formula  symmetry  case  theory  work function [eV]
Ba2ScGaSnO3  P4/nmm  (001)-oriented surface  r2SCAN meta-GGA  1.3
Mo2P  Pnnm  (010)-oriented surface  r2SCAN meta-GGA  4.6
SrPd2As2  I4/mmm  (103)-oriented surface  DFT (PBEsol)  3.8
RhPd5  P-3m1  (01-13) surface  r2SCAN meta-GGA  5.0
Ac3Pb4  Cmcm  (114)-oriented surface  r2SCAN+rVV10  3.4
AgZnAl  P-3m1  (10-13) surface  r2SCAN meta-GGA  4.3
L12 Cu3Ag  -  (221)-oriented surface  r2SCAN meta-GGA  4.5
Fe8Ga  C2/m  (31-2) surface  r2SCAN meta-GGA  4.7
PtPb  P63/mmc  (20-21) surface  r2SCAN meta-GGA  4.2
Tl5Bi3O  I4/mcm  (110)-oriented surface  r2SCAN+rVV10  3.7
AgCd3O4  Pm-3m  (110)-oriented surface  r2SCAN meta-GGA  4.3
NiZnAs  Pnma  (102) surface, no spin  r2SCAN meta-GGA  4.4
Pt3GaGe5  Pmn21  (100)-oriented surface  r2SCAN meta-GGA  4.7
Ta2Co2GaSb  P-4m2  (112)-oriented surface, no spin  r2SCAN+rVV10  4.5
Li2MgNi2  R-3m  (0001)-oriented surface, no spin  DFT (PBEsol)  3.2
IrPt3Sb4  P-3m1  (10-11)-oriented surface  r2SCAN meta-GGA  4.7